{"formula": "NaLiTaNbO6", "sg": "C2", "case": "+2% biaxial strain in the (100) plane", "xc": "DFT-PBE", "longest Na bond length in the first coordination shell [angstrom]": 2.483, "ε⊥ (normal to the (100) plane) [%]": -0.867}
{"formula": "CuAgNa2O4", "sg": "Amm2, #38", "xc": "DFT-PBE", "longest Na bond length in the first coordination shell [angstrom]": 2.610}
{"formula": "BiNa3O4", "sg": "Cmmm, #65", "case": "under biaxial strain of -0.8% in the (001) plane", "xc": "DFT-PBEsol", "longest Na bond length in the first coordination shell [angstrom]": 2.634, "ε⊥ (normal to the (001) plane) [%]": 0.301}
{"formula": "AlNaAsI", "sg": "Fmmm, #69", "case": "under biaxial strain of +1% in the (010) plane", "xc": "DFT-PBE", "longest Na bond length in the first coordination shell [angstrom]": 3.550, "ε⊥ (normal to the (010) plane) [%]": -0.405}
{"formula": "Na2Si2Se5", "sg": "Cmcm", "case": "-1.5% biaxial strain in the (100) plane", "xc": "DFT-PBEsol", "longest Na bond length in the first coordination shell [angstrom]": 3.124, "ε⊥ (normal to the (100) plane) [%]": 1.248}
{"formula": "Na2In2GeS6", "sg": "Cc", "case": "+0.75% uniaxial strain along [100]", "xc": "DFT-PBE", "longest Na bond length in the first coordination shell [angstrom]": 3.106, "mean transverse strain ε_trans [%]": -0.305}
{"formula": "AgLiNa6S4", "sg": "C2/m, #12", "case": "under biaxial strain of +1% in the (010) plane", "xc": "DFT-PBEsol", "longest Na bond length in the first coordination shell [angstrom]": 3.491, "ε⊥ (normal to the (010) plane) [%]": -0.933}
{"formula": "WNa3N3", "sg": "Cc, #9", "case": "under biaxial strain of +1% in the (010) plane", "xc": "DFT-PBE", "longest Na bond length in the first coordination shell [angstrom]": 2.832, "ε⊥ (normal to the (010) plane) [%]": -0.926}
{"formula": "Na4TeO5", "sg": "P-1, #2", "case": "under biaxial strain of -1.2% in the (100) plane", "xc": "DFT-PBE", "longest Na bond length in the first coordination shell [angstrom]": 2.695, "ε⊥ (normal to the (100) plane) [%]": 0.535}
{"formula": "Ag5Ir5YNa", "sg": "Cmm2, #35", "case": "under 9 GPa pressure", "xc": "DFT-PBEsol", "longest Na bond length in the first coordination shell [angstrom]": 2.946, "(V − V0)/V0 [%]": -5.871}
{"formula": "InNa5Se2S2", "sg": "P21, #4", "case": "+0.5% [001] uniaxial strain", "xc": "DFT-PBEsol", "longest Na bond length in the first coordination shell [angstrom]": 3.719, "mean transverse strain ε_trans [%]": -0.206}
{"formula": "MnFeNaO4", "sg": "Imma, #74", "xc": "DFT-PBE", "longest Na bond length in the first coordination shell [angstrom]": 2.175}
{"formula": "sodium antimonide", "sg": "Pmm2, #25", "case": "+0.8% [010] uniaxial strain", "xc": "DFT-r2SCAN", "longest Na bond length in the first coordination shell [angstrom]": 3.744, "mean transverse strain ε_trans [%]": -0.141}
{"formula": "ordered NaCl0.6I0.4", "sg": "C2/m, #12", "case": "under biaxial strain of +0.5% in the (001) plane", "xc": "DFT-PBE", "longest Na bond length in the first coordination shell [angstrom]": 3.273, "ε⊥ (normal to the (001) plane) [%]": -0.375}
{"formula": "ZnNa2Br4", "sg": "Pnma, #62", "case": "under biaxial strain of -0.8% in the (001) plane", "xc": "DFT-PBEsol", "longest Na bond length in the first coordination shell [angstrom]": 2.990, "ε⊥ (normal to the (001) plane) [%]": 0.601}
{"formula": "orthorhombic perovskite sodium zinc fluoride", "xc": "DFT-r2SCAN", "longest Na bond length in the first coordination shell [angstrom]": 2.741}